Calculated properties

Formula & Space group & System & Method & Remark & Result \\
\hline
fault with slip vector ½ × 1/6[11$\bar{2}$] on (111) in a random fcc Cu$_{0.667}$Zn$_{0.333}$ alloy & - & no solute redistribution & RPBE on r2SCAN geometries & not checked against measurements & GSFE 111 mJ/m² \\
hydroxylated α-Al$_2$O$_3$(0001) with 15.3 bridging OH/nm² & - & reaction O-H* + HfCl4 → O-HfCl3* + HCl (first ligand exchange), 1.37 nm² surface cell & HSE06-D3(BJ)//r2SCAN+rVV10 & r2SCAN+rVV10 missed its lab check on barriers; other bonds change too & activation energy of the reverse reaction starting from the adsorbed products 0.95 eV \\
gas-phase dissociative electron attachment e⁻ + i-C3F7CN → (CF3)2CCN⁻ + F & - & parent molecule: heptafluoroisobutyronitrile & r2SCAN-D4//ωB97X-D3(BJ) & not checked against measurements & thermodynamic threshold energy at 0 K 0.47 eV \\
cubic CaF$_2$ & - & nearest-neighbor H$_{\mathrm{i}}$–H$_{\mathrm{i}}$ pair, charge-state-specific ground-state geometry & DD-r2SCAN & the pair may not be bound; not checked against measurements & Ω$_{rel}$ for q = +2 with E$_F$ at the valence-band maximum 15.8 Å3; relaxation volume in charge state +2 with the Fermi level at the conduction band minimum 38.5 Å3; min. slope of formation energy vs. (001) biaxial tensile strain across orientational variants of the defect, q = +2, E$_F$ = VBM -207 meV/%; biaxial strain coefficient of the defect formation energy ((001) plane, tensile positive), highest value over all orientations, charge state +2, Fermi energy at the valence-band edge -97 meV/%; strain sensitivity of the defect formation energy under [110] uniaxial tensile stress, signed minimum over orientations (q = +2, Fermi level at VBM) -140 meV/%; max ∂E$_{form}$/∂ε for [110] uniaxial stress, tension positive, maximum taken over orientations, charge state q = +2, ε$_F$ = VBM 24 meV/% \\
wurtzite Al0.67Sc0.33N with La on 16.7% of the cation sites & - & (0001) film at 0% biaxial strain, one quasi-random Al24Sc16La8N48 cell, single domain & LDA & not checked against measurements & C$_{11}$ 204 GPa; C$_{12}$ 130 GPa; C$_{13}$ 119 GPa; C$_{33}$ 186 GPa; C$_{44}$ 70 GPa \\
S + Tl system (two neutral atoms in free space) & - & lowest-lying electronic state obtained & scalar-relativistic r2SCAN & - & energy of the next electron configuration found above the lowest at 2.2 Å separation 0.62 eV \\
bare Cu(111) & - & (cyclopentadienyl)tris(dimethylamido)hafnium adsorbed on a full inhibitor layer of butylphosphonic acid (bound by BuPO3H2 → PC4H10O3* + ½ H2; 5.4 per nm²), 1.48 nm² cell, gas at 10 Pa & transition-state theory on r2SCAN+rVV10 & not checked against measurements; with estimated vibrations & log10 of the equilibrium fractional coverage by the intact molecule at 250 °C, ignoring reactions -10.5 \\
Os & P63/mmc & free-standing 1.5 nm diameter [0001] nanowire, 54 atoms per repeat & RPBE on rescaled r2SCAN geometries & not checked against measurements & per-atom excess energy E$_{exc}$ vs. bulk (0 K) 0.853 eV atom⁻¹; excess energy per unit nominal surface area at 0 K 3.58 J/m² \\